According to rev-vdW-DF2, CHNH2 on Si-terminated RhSi(011) in the MnP structure, indexed with b < a < c has a shortest interfacial C–Si bond, adsorbate C to surface Si of 1.86 Å, an adsorbate C–H bond length of 1.09 Å, an adsorbate C–N bond length of 1.33 Å and a max. N-H bond length (adsorbate) of 1.03 Å.
According to rev-vdW-DF2, cyclo[CH2CH2CH2CH2CH] adsorbed on Ni/Si-terminated NiSi(010) (axes b < a < c) has a shortest interfacial C–Si bond, adsorbate C to surface Si of 1.92 Å and a largest C-C bond length inside the adsorbate of 1.56 Å.
According to rev-vdW-DF2, CH3CH2CH2 on the Si-terminated IrSi(011) surface (axes b < a < c) has a shortest interfacial C–Si bond, adsorbate C to surface Si of 1.90 Å and a largest C-C bond length inside the adsorbate of 1.53 Å.
According to rev-vdW-DF2, the CHCC adsorbate on (021)-oriented C49 TiSi2 terminated by its Si plane (lattice constants a < c < b) has a shortest interfacial C–Si bond, adsorbate C to surface Si of 1.84 Å, a shortest interfacial C–Ti bond, adsorbate C to surface Ti of 2.25 Å, a largest C-C bond length inside the adsorbate of 1.34 Å and an adsorbate C–H bond length of 1.09 Å.